{"formula": "GeF2", "sg": "P2_12_12_1", "case": "(101) surface plane", "xc": "r²SCAN+D4", "E_vac − E_VBM [eV]": 6.87}